First-principles data

tetragonal AlBaGa2Hg (space group I-4m2) | optPBE-vdW | mean atomic volume: 24.8 Å³ per atom